DFT results

1. Y3Zn2Ga (P4/mmm): HSEsol DOS within ~0.2 eV of EF 0.578 states/eV per atom
2. GeSiC2 (P-4m2), +2.4% biaxial strain in the (001) plane: WC calculated band gap 1.64 eV
3. W2RuNi (#139): HSE06 ΔEf 0.06 eV/atom
4. Ta2WZrSe8 (#156): optB88-vdW ΔEf -0.84 eV/atom
5. YSc2In2N5 (#8), under biaxial strain of +1.5% in the (001) plane: PBEsol lowest optical phonon frequency at Γ (imaginary shown as negative) 107.8 cm⁻¹, mean electronic dielectric constant ε∞ 9.666, polarization-averaged long-wavelength refractive index 3.109
6. CaAgSeCl (#166), under biaxial strain of -1.5% in the (0001) plane: rVV10 E_strained − E_unstrained 1.947 meV atom⁻¹, mean in-plane stress (negative in compression) -0.867 GPa
7. CrN (#187): MS-B86bl DOS within ~0.2 eV of EF 0.697 states/eV per atom, average Fermi velocity 3.394 10⁵ m/s
8. ZnNiP (#139): WC calculated band gap 0.00 eV
9. Mg2ZnN2 (#12): r2SCAN lowest optical phonon frequency at Γ (imaginary shown as negative) 107.5 cm⁻¹
10. Ca2RhNiZn (#8): r2SCAN DOS within ~0.4 eV of EF 0.497 states/eV per atom, highest zone-center phonon frequency of the computed cell 228.3 cm⁻¹
11. NaAg3HfSe4 (#215): LDA hole effective mass (harmonic mean over directions) 0.562 m0, arithmetic mean of the Voigt and Reuss shear moduli 10.63 GPa, modulus of elasticity (Hill average) 29.41 GPa, C11 66.77 GPa, C12 29.31 GPa
12. Co2Al2Si (#164), uniaxial strain ∥ [0001]: -2%: MACE-MPA-0 (machine-learned potential) lowest optical phonon frequency at Γ (imaginary shown as negative) 199.2 cm⁻¹